HSE06 (relaxed in HSE06) gives an O vacancy in amorphous InGaZnO4 of low density (5.53 g/cm³) (168-atom sample no. 4, Fermi level at the conduction band minimum, against ½O2) (remark: a learned potential made the glass; not checked against measurements; corrected for the glass's own relaxation) a formation energy of the most favorable site in the +2 charge state of 2.71 eV.